When the elementary step star-C4(ads) → CCC(ads) + C(ads) on the Si termination of Mo3Si(110) (star-C4: three bare carbon atoms around a fourth) is calculated with r2SCAN+rVV10//rev-vdW-DF2 (remark: the same calculation in rev-vdW-DF2 missed its lab check; the surface itself rearranges), the ETS − EIS, with the adsorbed reactant as initial state is 0.26 eV.